DFT results

transition-state theory on rev-vdW-DF2//r2SCAN+rVV10 predicts that the reaction [C4H9S]* + HfCp2Me2 → Me* + [C4H9S]Hf(C5H5)2Me (HfCp2Me2 = bis(cyclopentadienyl)dimethylhafnium) at a full inhibitor layer of butanethiol (bound by BuSH → C4H9S* + ½ H2; 5.7 per nm²) on Ru (0001), bare (1.57 nm² slab cell, gas phase at 10 Pa) (remark: not checked against measurements; an inhibitor lifts off the surface, over an unknown barrier; from a constrained structure, not a true saddle; with estimated vibrations) has a log10 of the surface reaction rate constant relative to the adsorbed state, k in s⁻¹, T = 250 °C of -53.8. transition-state theory on rev-vdW-DF2//r2SCAN+rVV10 gives the reaction Mo(C6H6)(C6H6·H)* + H2 → MoH(C6H6)* + C6H6·H2 on methylated amorphous SiO2 (a model of SiOCH), with 2.8 Si-CH3 and 1.4 OH per nm², carrying the product of O-H* + Mo(C6H6)2 → O-Mo(C6H6)(C6H6·H)* (1.45 nm² slab cell, gas phase at 10 Pa) (remark: not checked against measurements; a lower path may exist; one patch of a glass that a learned potential made; the slab may have a lower form; with estimated vibrations) a log10 of the surface reaction rate constant relative to the adsorbed state, k in s⁻¹, T = 250 °C of 1.9. transition-state theory on HSE06-D3(BJ)//r2SCAN+rVV10 gives the reaction O-H* + MoO2Cl2 → O-MoO2Cl* + HCl at a full inhibitor layer of octylphosphonic acid (bound by OctPO3H2 → OctPO3H2*; 4.5 per nm²), less one molecule per cell, on OH-terminated amorphous Al2O3 (7.2 OH nm⁻²) (1.11 nm² slab cell, gas phase at 10 Pa) (remark: not checked against measurements; from a constrained structure, not a true saddle; one patch of a glass that a learned potential made; the reference layer relaxed to a lower form; the slab has a lower form; the top may be a constrained point on the way into the layer; with estimated vibrations) a log10 of the surface reaction rate constant relative to the adsorbed state, k in s⁻¹, T = 400 °C of 4.6. transition-state theory on optB88-vdW//r2SCAN+rVV10 predicts that the reaction Al(iBu)3 → Al(iBu)2* + iBu* (Al(iBu)3 = triisobutylaluminium) on Cu (111), bare (1.48 nm² slab cell, gas phase at 10 Pa) (remark: r2SCAN+rVV10 missed its lab check on sticking probabilities) has a log10 of the surface reaction rate constant relative to the adsorbed state, k in s⁻¹, T = 250 °C of 9.8. transition-state theory on ωB97M-V//r2SCAN+rVV10 gives the reaction Mo(cht)(CO)2* + H2 → MoH(CO)2(cht·H)* on amorphous HfO2 with an OH density of 6.7 nm⁻², functionalized through Mo(cht)(CO)3 → Mo(cht)(CO)2* + CO, cht = cycloheptatriene (1.19 nm² slab cell, gas phase at 10 Pa) (remark: not checked against measurements; a barrierless path may exist; a lower path may exist; one patch of a glass that a learned potential made; the precursor's own reaction is doubtful; the reference surface relaxed to a lower form; the saddle may be that of another motion; the surface rearranged as it relaxed) a log10 of the surface reaction rate constant relative to the adsorbed state, k in s⁻¹, T = 250 °C of -3.3. transition-state theory on optB88-vdW//r2SCAN+rVV10 gives the reaction [C12H28NSi]* + MoCl5 → Cl* + [C12H28NSi]MoCl4* at a full inhibitor layer of (dimethylamino)dimethyl(octyl)silane (bound by SiMe2(nOct)(NMe2) → SiC12H28N* + ½ H2; 2.6 per nm²) on bare Mo(110) (1.54 nm² cell, gas at 10 Pa) (remark: not checked against measurements; each molecule is taken to wait as the bound ion; from a constrained structure, not a true saddle; the adsorbed precursor is ionized, so this holds only at about one per cell; the top may be a constrained point on the way into the layer; with estimated vibrations) a log10 of the surface reaction rate constant relative to the adsorbed state, k in s⁻¹, T = 400 °C of -2.4. transition-state theory on optB88-vdW//r2SCAN+rVV10 predicts that the reaction MoO2(acac)2 → MoO(acac)2* + O* (MoO2(acac)2 = bis(acetylacetonato)dioxomolybdenum) at a full inhibitor layer of acetic acid (bound by AcOH → C2H3O2* + ½ H2; 7.4 per nm²) on W (110), bare (1.48 nm² slab cell, gas phase at 10 Pa) (remark: not checked against measurements; from a constrained structure, not a true saddle; the inhibitors move aside, over an unknown barrier; with estimated vibrations) has a log10 of the surface reaction rate constant relative to the adsorbed state, k in s⁻¹, T = 250 °C of -35.5. transition-state theory on rev-vdW-DF2//r2SCAN+rVV10 predicts that the reaction [C7H8N]* + MoO2Cl2 → Cl* + [C7H8N]MoO2Cl at a full inhibitor layer of p-toluidine (bound by toluidine → C7H8N* + ½ H2; 5.6 per nm²) on clean TiN(100) (1.78 nm² slab cell, gas phase at 10 Pa) (remark: not checked against measurements; from a constrained structure, not a true saddle; other bonds change too; the top may be a constrained point on the way into the layer; with estimated vibrations) has a log10 of the surface reaction rate constant relative to the adsorbed state, k in s⁻¹, T = 400 °C of -28.4. transition-state theory on rev-vdW-DF2//r2SCAN+rVV10 gives the reaction Ru(cymene)(chd·H)* + H2 → RuH(cymene)(chd·H)* + H* (with that H on an atom that held the fragment) on amorphous Si3N4 with 4.3 NH2 and 4.3 NH per nm², carrying the product of N-H* + Ru(cymene)(chd) → N-Ru(cymene)(chd·H)* (1.16 nm² cell, gas at 10 Pa) (remark: not checked against measurements; a lower path may exist; its edge-sharing tetrahedra may be unusually reactive; one patch of a glass that a learned potential made; the reference surface relaxed to a lower form; the slab has a lower form; the surface rearranged as it relaxed; with estimated vibrations) a log10 of the surface reaction rate constant relative to the adsorbed state, k in s⁻¹, T = 250 °C of 1.3. transition-state theory on optB88-vdW//r2SCAN+rVV10 gives the reaction Si-H* + RuCp2 → Si-Ru(C5H5)* + CpH (RuCp2 = bis(cyclopentadienyl)ruthenium) on (2×1)-reconstructed Si(100) with each dimer capped by one NH2 and one H (NH2 groups all on the same side of the row) (1.18 nm² slab cell, gas phase at 10 Pa) (remark: r2SCAN+rVV10 missed its lab check on sticking probabilities) a log10 of the surface reaction rate constant relative to the adsorbed state, k in s⁻¹, T = 250 °C of -6.2.